DFT results

Compound  Space group  System  Method  Remark  Ground-state q<sub>Bader</sub>(Zn) [e]  Zn Bader charge variation ΔQ with respect to the perfect lattice [e]
indium gallium zinc oxide  P2/m  Ga<sub>i</sub> defect, Ga and Zn ordered in rows, charge +3, atom: Zn with 5 O at 1.89 to 2.28 Å, 2 Ga at 2.61 to 2.62 Å and 3 In at 2.70 to 2.75 Å, part of the defect  r²SCAN  metastable, as the same atoms form a lower defect  1.22  -0.11